First-principles data

Pr-Pd-In compound PrPdIn [P$\bar{6}$2m], (11$\bar{2}$1) slab by r2SCAN => adsorption energy of whole H2S in r2SCAN -0.69 eV
Ni$_{6}$Ca$_{3}$SiB$_{2}$ [R$\bar{3}$m], (0001) slab by r2SCAN => adsorption energy of whole H2S in r2SCAN -0.60 eV
U-Ni-Zn compound UNiZn [P$\bar{6}$2m], (11$\bar{2}$1) slab by r2SCAN => adsorption energy of whole H2S in r2SCAN -0.71 eV